CaSc$_{2}$O$_{4}$ (Cmcm), $\mathrm{Cl_{O}}$, Wyckoff 4c, x = 0, y = 0.45, z = 0.25, in the chemical potential limit that most favors the defect by r2SCAN with HSE06 band edges (remark: further charges may be stable) => formation energy (E$_{F}$ = E$_{g}$/2) 0.17 eV